DFT results

CrMoN2 (Pmm2) was studied in PET-OMat-S (machine-learned potential), where its volume equals 9.2 A^3/atom. Within DFT-PBE, CaCuOS (Pmmm) (at p = 10 GPa) is found to have a volume of 14.9 A^3/atom. Si5C3Ge2 (Cm) (uniaxial [001] strain of +2.4%) was studied in GFN1-xTB (tight binding) (remark: doubtful: this method may have relaxed the cell to another structure than the given one), where its volume equals 15.5 A^3/atom. Within DFT-PBE, TiCoPtAl (Pmmm) (-2.4% equibiaxial strain in (001)) is found to have a volume of 13.8 A^3/atom. Within PET-OMAD-S (machine-learned potential), Sn3C2Ge (P63mc) is found to have a volume of 19.4 A^3/atom. Cu3Au-type Ni3Pt was studied in LAK (remark: doubtful), where its volume equals 12.5 A^3/atom. Within DFT-PBEsol, LiBiCr4O8 (Imm2) is found to have a volume of 11.1 A^3/atom. Within PET-MAD-S 1.6 (machine-learned potential), Co3PtGeSi3 (R3) (+2.4% equibiaxial strain in (0001)) is found to have a volume of 12.2 A^3/atom.